First-principles data

Within r2SCAN meta-GGA, Y6In3O (No. 36) is found to have an average volume per atom of 27.3 Å³ per atom.
Within r²SCAN+rVV10, CeZrF7 (No. 4) is found to have a heat of formation of -4.19 eV/atom.
A (201) slab of BaAu3Sb (No. 129) was studied in r2SCAN meta-GGA, where its γ_surf equals 0.45 J m-2.
RbBaCoH6 (No. 216) was studied in r2SCAN meta-GGA (remark: not an altermagnet), where its degree of spin polarisation of a current flowing in the best direction equals 0.00 %, its maximum altermagnetic spin splitting equals 0.00 eV and its mean altermagnetic band splitting equals 0.000 eV.
Within r²SCAN+U, LaCu3Fe4O12 (Im-3) is found to have a rigidity modulus of 102 GPa and a Young's modulus E of 262 GPa.
ordered Cd0.5Zn0.5Se (No. 115) was studied in the RPA on the bulk modulus (on r²SCAN's orbitals), where its bulk modulus in the random-phase approximation equals 61 GPa.
Within HSE06 hybrid DFT, SrBrCl (Pnma) is found to have a computed band gap of 6.14 eV.
Within HSE06 hybrid DFT, Ag2S3 (No. 43) is found to have an average volume per atom of 25.6 Å³ per atom.